Computed values

DFT (LDA) gives Re2S3Te (space group P3m1) a formation energy of -0.3 eV per atom.
DFT (PBEsol) predicts that CaAl2Si2 (space group P-3m1) has a formation energy of -0.3 eV per atom.
PET-OMat-S (machine-learned potential) predicts that CoGe6Ni2 (space group Immm) has a formation energy of -0.2 eV per atom.
DFT (PBEsol) predicts that hafnium disulphide (HfS2) (space group Fm-3m) has a formation energy of -1.3 eV per atom.
PW91 gives HfO8Ti3 (space group Immm) (remark: doubtful: it includes the strain energy of another functional's geometry) a formation energy of -3.2 eV per atom.
rev-vdW-DF2 gives HfSnTe4 (space group P2/m) a formation energy of -0.4 eV per atom.
SCAN predicts that BST50 (BaSrTi2O6) (space group P4mm) (remark: doubtful: it includes the strain energy of another functional's geometry) has a formation energy of -3.5 eV per atom.
DFT (PBE) gives AuAlAsBr (space group R3m) a formation energy of -0.4 eV per atom.
SevenNet-0 (machine-learned potential) predicts that GeSc2Se2Te2 (space group I-4m2) has a formation energy of -1.0 eV per atom.
DFT (PBEsol) predicts that Al2LaO6Y (space group P4/mmm) has a formation energy of -3.3 eV per atom.
MS2 predicts that HgMgSe2 (space group P3m1) (P3m1 ordering, 25% unlike pairs) (remark: doubtful: it includes the strain energy of another functional's geometry) has a formation energy of -0.8 eV per atom.
MACE-MPA-0 (machine-learned potential) predicts that C5NbW4 (space group P-6m2) has a formation energy of -0.1 eV per atom.
AM05 predicts that TiWC2 (space group Pmm2) (remark: doubtful: it includes the strain energy of another functional's geometry) has a formation energy of -0.1 eV per atom.
revPBE predicts that GeN8Si5 (space group Pm) (remark: doubtful: it includes the strain energy of another functional's geometry) has a formation energy of -0.7 eV per atom.
MACE-MPA-0 (machine-learned potential) predicts that O2SnZn (space group P4/nmm) (remark: doubtful: it includes the strain energy of another functional's geometry) has a formation energy of -1.3 eV per atom.
rVV10 gives BCoN2 (space group P-6m2) a formation energy of 0.1 eV per atom.
DFT (r2SCAN) gives LaHfNO2 (space group I212121) a formation energy of -3.2 eV per atom.
MACE-MPA-0 (machine-learned potential) gives GeSi3O8 (space group Immm) a formation energy of -2.5 eV per atom.
PBE+U gives F12Mg3NiRb4 (space group Cmmm) a formation energy of -3.3 eV per atom.
SCAN predicts that Ge2Se8TiZr (space group Immm) (remark: doubtful: it includes the strain energy of another functional's geometry) has a formation energy of -0.6 eV per atom.
DFT (PBEsol) gives Ge3O8Pb (space group Cmmm) a formation energy of -1.5 eV per atom.
DFT (PBE) predicts that Mg2PbPt (space group P63/mmc) (remark: doubtful: it includes the strain energy of another functional's geometry) has a formation energy of -0.4 eV per atom.
PBE+D3(BJ) gives ReS2Se2W (space group P-6m2) a formation energy of -0.5 eV per atom.
PBEsol+D3(BJ) predicts that cadmium telluride (CdTe) has a formation energy of -0.2 eV per atom. When it is measured, the formation enthalpy is -24.33 kcal/mol (ZnS type, 298 K).
DFT (PBEsol) predicts that AuBiMg (space group P4/nmm) has a formation energy of -0.2 eV per atom.
PBEsol+D3(BJ) gives silicon dioxide (SiO2) (space group P1) (remark: doubtful: it includes the strain energy of another functional's geometry) a formation energy of -2.7 eV per atom. Experiment gives SiO2 (alpha quartz, P3121) a formation enthalpy of -910.94 kJ/mol.
DFT (PBE) gives molybdenum borocarbide (Mo2BC) (space group I-4m2) (remark: doubtful: it includes the strain energy of another functional's geometry) a formation energy of 0.1 eV per atom.
DFT (LDA) predicts that CNNb2 (space group I4/mmm) (remark: doubtful: it includes the strain energy of another functional's geometry) has a formation energy of -1.1 eV per atom.
MACE-MPA-0 (machine-learned potential) predicts that magnesium metagermanate (MgGeO3) (space group R32) has a formation energy of -2.2 eV per atom. Measurements on MgGeO3 (phase not stated) find a formation enthalpy of -1208.3 kJ/mol (298 K).
PET-OMat-S (machine-learned potential) predicts that NiSi2Ta (space group I4/mmm) has a formation energy of -0.2 eV per atom.
PET-OMAD-S (machine-learned potential) gives Cd2MgSSe2 (space group Imm2) a formation energy of -0.8 eV per atom.
DFT (PBE) gives Hf2O8TiV (space group Pm) a formation energy of -3.1 eV per atom.